DFT results

reaction Ru(cymene)(chd)* → Ru(cyclo[C(CH(CH3)2)CHCHC(CH2)CHCH])(chd)* + H* on Ru(0001) precovered with 7.5 O per nm², 1.59 nm² cell, chd: 1,3-cyclohexadiene, cymene: p-cymene
functional: harmonic transition-state theory on RPBE//rev-vdW-DF2
remark: any barrier to entering the layer is left out; may be too fast, as any rise to the separated fragments isn't counted
log10 γ (reaction probability per gas-phase collision with the surface, no blocking by the layer, 300 °C): -18.2